Compound; Symmetry; Case; Method; Remark; Result
ordered AlSb₀.₅As₀.₅; P-4m2; Au at an interstitial site (Auᵢ), ordered phase of the alloy; r²SCAN+rVV10 with HSE06 band edges; "a lower state may be missing; spin-orbit coupling matters here, and is left out; less sure for a partly filled d or f shell"; "E(+/-) - E_VBM 1.02 eV; E_CBM - E(+/-) 0.31 eV"
BN; F-43m; N on B's site, net spin 0 μB at charge +2 and 1 μB at charge +1; HISS; this method missed its lab check; "E(2+/+) - E_VBM 1.83 eV; E_CBM - E(2+/+) 4.82 eV"